DFT results

formula	symmetry	theory	remark	effective mass of electrons [m_e]
YInAl2N4	I-4	HSE06	-	0.27
KGaSe<sub>2</sub>	I4/mcm	MS-PBEl	-	0.44
Ge<sub>3</sub>SeTe<sub>2</sub>	P3m1	PBEsol	-	0.30
BiRhCl<sub>6</sub>	C2	r2SCAN+D3(BJ)	-	1.66
Ti<sub>2</sub>N<sub>2</sub>O	I4/mmm	PBEsol	doubtful	0.24
YAgTeSe	Cmm2	r2SCAN+SOC	-	0.40
H5NBr2	Imm2	PBEsol+D3(BJ)	-	0.36
Cu2CrS4	P-42m	r2SCAN	-	2.16
ScInN2	Pmmm	r2SCAN	doubtful	0.36
LiSrBi	P6<sub>3</sub>/mmc	r2SCAN	-	0.36
AgIO<sub>3</sub>	R3m	vdW-DF3-opt2	-	0.51
ordered GaSb<sub>0.2</sub>As<sub>0.8</sub>	I-4	LDA	-	0.02